First-principles data

At the r²SCAN level, the (1 0 0) surface plane of Pd$_{3}$Sn$_{4}$ (space group C2/m, no. 12) (terminated by half a plane of Sn over Pd and, on the other side, terminated by half a plane of Sn over Sn and Pd) shows a mean surface energy of 0.97 J/m² and a mean tensile surface stress averaged over directions of 0.7 N/m.
At the r²SCAN with HSE06 band edges level, a Mg dopant on an Al site (Mg$_{\mathrm{Al}}$) in ScAl$_{3}$N$_{4}$ (space group Cm, no. 8) (2a site (0.24, 0, 0.9), most favorable growth conditions for the defect) shows a formation energy with Fermi level in mid gap of 0.25 eV.